rhombohedral CsGa$_{7}$ [R$\bar{3}$m, no. 166] was studied in r2SCAN, from the Fermi surface, where its mean plasma frequency equals 2.55 eV.
Within r2SCAN, from the Fermi surface, tetragonal Sc$_{2}$Ni$_{2}$Sn [P4/mbm, no. 127] is found to have a mean plasma frequency of 4.31 eV.
trigonal ZrCu$_{2}$P$_{2}$ [P$\bar{3}$m1, no. 164] was studied in r2SCAN, from the Fermi surface, where its mean plasma frequency equals 2.76 eV.
Within a sum over the Fermi surface (r2SCAN on LDA's structure, without spin-orbit coupling), La4Ac2B2N7 [C2/m] is found to have a mean plasma frequency of 1.42 eV, a lowest plasma frequency of any direction of 0.48 eV, a highest plasma frequency of any direction of 2.28 eV, a root-mean-square Fermi velocity of 4.18 10⁵ m/s, a resistivity times mean free path of 104.1 10⁻¹⁶ Ω m² and a resistivity times mean free path, along the best axis of 41.7 10⁻¹⁶ Ω m².
Within r2SCAN+rVV10, from the Fermi surface, Pd3Pb2Te2 [Pmmn] is found to have a mean plasma frequency of 3.12 eV.
VRhGe [Pnma] was studied in r2SCAN, from the Fermi surface, where its mean plasma frequency equals 2.07 eV.
Within PBE, from the Fermi surface, orthorhombic V$_{2}$MoB$_{4}$ [Immm, no. 71] is found to have a mean plasma frequency of 4.98 eV.
Within PBE, from the Fermi surface, AuBe12 [I4/mmm] is found to have a mean plasma frequency of 4.52 eV.